Calculated properties

compound; symmetry; case; theory; remark; result
α-cristobalite SiO2(101) with 4.9 single silanols per nm²; -; "surface O atom (bonded to H and Si, and to Hf of the adsorbate; donating an H bond to O; level with the adsorbate-free surface's top heavy atom) beside the adsorbed product of the step O-HfCl3* + H2S → O-HfCl2(SH)* + HCl (earlier: HfCl4 binds at O-H and loses Cl as HCl), coverage 0.61 per nm²"; r²SCAN on r²SCAN+rVV10 geometries; the product may have lower forms; "Bader effective charge of oxygen in the ground state -1.49 e; Bader charge on O in the core-hole state, including the charge of the hole -0.92 e"
alpha-Al2O3; R-3c, No. 167; substitutional Na on the Al site (NaAl), net charge -2 e; r2SCAN; -; "mean Bader charge per atom for 3 O atoms lying 2.0 Å from the defect center -1.65 e; mean Bader charge per atom for 3 O atoms lying 2.2 Å from the defect center -1.66 e; net Bader charge of one aluminum atom located 2.7 Å from the centre of the defect 2.52 e; mean Bader charge per atom for 3 Al atoms lying 2.8 Å from the defect center 2.52 e; mean Bader charge per atom for 3 Al atoms lying 3.1 Å from the defect center 2.52 e; mean Bader charge per atom for 2 O atoms lying 3.2 Å from the defect center -1.69 e"
hydroxylated monoclinic HfO2(001), with 7.6 bridging OH per nm²; -; "surface O atom (bonded to 2 Hf, and to Mo of the adsorbate; 0.9 Å below the adsorbate-free surface's top heavy atom) beside the adsorbed product of the step O-H* + MoO2Cl2 → O-MoO2Cl* + HCl, coverage 0.95 per nm²"; r²SCAN on r²SCAN+rVV10 geometries; the product may have lower forms; "Bader effective charge of oxygen in the ground state -1.29 e; Bader charge on O in the core-hole state, including the charge of the hole -0.80 e"